Computed values

BiMg2O4 (Fd-3m, cubic), neutral Vac_O center; r2SCAN meta-GGA; total magnetic moment change ΔM upon vacancy formation 0.54 μ_B
Gd4Mo4O11 (Pbam, orthorhombic), neutral Vac_Mo center; r2SCAN+U; total magnetic moment change ΔM upon vacancy formation 4 μ_B
Y2PtSi (Amm2), neutral Y vacancy; r2SCAN meta-GGA; total magnetic moment change ΔM upon vacancy formation 0.00 μ_B
CaY3Ti4O12 (Pm), neutral O vacancy; r2SCAN meta-GGA; total magnetic moment change ΔM upon vacancy formation 0.00 μ_B
brannerite-type ZnV2O6, neutral Va_V center; r2SCAN+U; total magnetic moment change ΔM upon vacancy formation 1 μ_B
Th2Rh2Hg (P4/mbm, tetragonal), neutral Vac_Th center; r2SCAN meta-GGA; total magnetic moment change ΔM upon vacancy formation 0.00 μ_B
HfSn3O8 (P2, monoclinic), neutral Vac_O center; r2SCAN meta-GGA; total magnetic moment change ΔM upon vacancy formation 0.00 μ_B
Sc6Rh7Al16 (Fm-3m, cubic), neutral Vac_Al center; r2SCAN meta-GGA; total magnetic moment change ΔM upon vacancy formation 0.00 μ_B
ScPt8 (I4/mmm, tetragonal), neutral Vac_Pt center; r2SCAN meta-GGA; total magnetic moment change ΔM upon vacancy formation 0.00 μ_B
Cu2Al2TeSe3 (C2, monoclinic), neutral Vac_Se center; r2SCANh; total magnetic moment change ΔM upon vacancy formation 0.00 μ_B
TmCrO3 (Pnma, orthorhombic), neutral Vac_O center; r2SCAN+U (remark: 4f moments left out); total magnetic moment change ΔM upon vacancy formation 0.00 μ_B
KPd5Sb3 (Cmcm, orthorhombic), neutral Vac_Sb center; r2SCAN meta-GGA; total magnetic moment change ΔM upon vacancy formation 0.00 μ_B
YZr3N4 (R-3m), neutral N vacancy; r2SCAN meta-GGA; total magnetic moment change ΔM upon vacancy formation 0.00 μ_B
Bi4MnFe3O12 (P1, triclinic), neutral Vac_O center; r2SCAN meta-GGA; total magnetic moment change ΔM upon vacancy formation -2 μ_B
O3-NaScO2, neutral Vac_O center; r2SCAN meta-GGA; total magnetic moment change ΔM upon vacancy formation 0.00 μ_B
ordered Ga0.75Al0.25P (I-42m, tetragonal), neutral Vac_Al center; r2SCAN+rVV10; total magnetic moment change ΔM upon vacancy formation 2.99 μ_B